DFT results

monoclinic Zr5Nb2N7 [C2/m] | PET-OMAD-S (machine-learned potential) | bulk modulus: 252 GPa
PdRuCo4Pt2 [P2/m] | MACE-MPA-0 (machine-learned potential) | bulk modulus: 215 GPa